Simulation summary

We ran GGA-PBE on the (100) face of ordered Sc0.5Al0.5N (C2/m, monoclinic) (13.1 Å film) and found that its E_surf is 1.04 J/m2.
We ran GGA-PBE on the (11-20) face of ZnGePAs (R3m, rhombohedral) (4.0 Å film) and found that its E_surf is 0.34 J/m2.
We ran MACE-MPA-0 (machine-learned potential) on the (10-10) face of TiO (titanium monoxide) (P-62m, hexagonal) (7.1 Å film) and found that its E_surf is 1.16 J/m2.
We ran SevenNet-l3i5 (machine-learned potential) on the (100) face of ordered Ga0.5Al0.5As (Pmn21, orthorhombic) (8.0 Å film) and found that its E_surf is 0.61 J/m2.
We ran GGA-PBE on the (101) face of C16 Zr2Ni (10.2 Å film) and found that its E_surf is 1.74 J/m2.
When the (110) face of half-Heusler MgPtSb (11.2 Å film) is calculated with PET-OMAD-S (machine-learned potential), the E_surf is 0.96 J/m2.
When the (11-20) face of ordered Mg0.25Zn0.75S0.5Se0.5 (P3m1, trigonal) (5.9 Å film) is calculated with MACE-MPA-0 (machine-learned potential), the E_surf is 0.33 J/m2.
We ran GGA-PBEsol on the (101) face of AgO (silver(II) oxide) (P42/mmc, tetragonal) (11.1 Å film) and found that its E_surf is 0.55 J/m2.
We ran MACE-MPA-0 (machine-learned potential) on the (10-10) face of NiAuSn2 (P-3m1, trigonal) (10.9 Å film) and found that its E_surf is 0.70 J/m2.
When the (100) face of TiVO4 (Cmmm, orthorhombic) (9.7 Å film) is calculated with GGA-PBEsol, the E_surf is 0.73 J/m2.
We ran PET-OMAD-S (machine-learned potential) on the (11-20) face of HfNbCN (R3m, rhombohedral) (9.6 Å film) and found that its E_surf is 3.04 J/m2.
When the (100) face of AuCuSn8 (C222, orthorhombic) (13.3 Å film) is calculated with r²SCAN (remark: doubtful: it includes the strain energy of another functional's geometry), the E_surf is 0.53 J/m2.
We ran DFT-LDA on the (010) face of Ti2N2O (Cmc21, orthorhombic) (9.0 Å film) (remark: doubtful: it includes the strain energy of another functional's geometry) and found that its E_surf is 1.57 J/m2.
When the (110) surface of AgInTe2 (I-42d) (4.5 Å film) is calculated with GGA-PBE, the E_surf is 0.20 J/m2.
We ran GGA-PBEsol on the (110) face of ordered Ta0.5Nb0.5C (P4/mmm, tetragonal) (4.4 Å film) (remark: doubtful: it includes the strain energy of another functional's geometry) and found that its E_surf is 2.07 J/m2.
We ran PET-OMat-S (machine-learned potential) on the (110) face of Fe2Ni (I4/mmm, tetragonal) (8.6 Å film) and found that its E_surf is 2.48 J/m2.
When the (001) face of wolframite indium tantalate (5.2 Å film) is calculated with PET-OMAD-S (machine-learned potential), the E_surf is 1.32 J/m2.
When the (11-20) face of PbSnSSe (R3m, rhombohedral) (12.8 Å film) is calculated with PBE+SOC (remark: doubtful: it includes the strain energy of another functional's geometry), the E_surf is 0.20 J/m2.
We ran GGA-PBEsol on the (100) face of Au4O3S3 (C2, monoclinic) (8.6 Å film) (remark: doubtful: it includes the strain energy of another functional's geometry) and found that its E_surf is 1.10 J/m2.
When the (001) face of trirutile magnesium tantalate (13.8 Å film) is calculated with GGA-PBEsol, the E_surf is 2.27 J/m2.
We ran PET-MAD-S 1.6+D3(BJ) (machine-learned potential) on the (100) face of InGa2Sb3 (Imm2, orthorhombic) (4.4 Å film) and found that its E_surf is 0.55 J/m2.
When the (11-20) surface of InGaN2 (P3m1) (10.1 Å film) is calculated with PET-OMat-S (machine-learned potential), the E_surf is 1.20 J/m2.
We ran GGA-PBEsol on the (001) surface of tetragonal BaO2 (I4/mmm) (10.1 Å film) and found that its E_surf is 0.29 J/m2.
When the (100) face of MgMn2Ir (Ama2, orthorhombic) (9.0 Å film) is calculated with GGA-PBE (remark: not the ground state), the E_surf is 1.37 J/m2.
When the (0001) face of α-cobalt (P63/mmc, hexagonal) (17.8 Å film) is calculated with PBE+D2 (remark: doubtful: it includes the strain energy of another functional's geometry), the E_surf is 3.01 J/m2. Measurements on Co (β (HCP), P63/mmc) find a mean surface energy of 2.1 J/m².
When the (001) face of NaBiSe2 (Fd-3m, cubic) (15.1 Å film) is calculated with GGA-PBEsol (remark: doubtful: it includes the strain energy of another functional's geometry), the E_surf is 0.28 J/m2.
When the (11-20) face of ordered CdS0.5Te0.5 (R3m, rhombohedral) (6.7 Å film) is calculated with DFT-LDA, the E_surf is 0.39 J/m2.
When the (110) surface of α-WB (I41/amd) (4.4 Å film) is calculated with DFT-LDA, the E_surf is 2.94 J/m2.
We ran PET-OMat-S (machine-learned potential) on the (001) surface of α-MgH2 (P42/mnm) (9.0 Å film) and found that its E_surf is 0.67 J/m2.
We ran SevenNet-l3i5 (machine-learned potential) on the (100) face of NiCu2 (C2/m, monoclinic) (15.2 Å film) and found that its E_surf is 2.00 J/m2.
When the (0001) face of Ag3AuS2 (R32, rhombohedral) (11.0 Å film) is calculated with PBE+D3 (remark: doubtful: it includes the strain energy of another functional's geometry), the E_surf is 0.95 J/m2.
We ran r²SCAN on the (111) face of Cu (copper) (Fm-3m, cubic) (10.3 Å film) (remark: doubtful: it includes the strain energy of another functional's geometry) and found that its E_surf is 1.54 J/m2. In the lab, Cu (Fm-3m) shows a mean surface energy of 1.65 J/m² (solid-vapor).